Computed values

crystal  symmetry  theory  magnetic moment per atom [μB per atom]
RbK2Si3B2O10Cl  P1, #1  r2SCAN meta-GGA  0.00